Simulation summary

elemental fluorine (Cmce, No. 64) by r2SCAN+D3(BJ) => average volume per atom 12.8 Å³ per atom
TiCoIrAl (P4<sub>2</sub>22, No. 93) by PBEsol => minimum optical phonon frequency ω<sub>min</sub> at the Γ point (imaginary modes negative) 114.5 cm^-1